Calculated properties

crystal & symmetry & functional & formation enthalpy [eV/atom] \\
\hline
CsLi3Ca4Br12 & Im-3, cubic & r2SCAN+rVV10 & -2.08 \\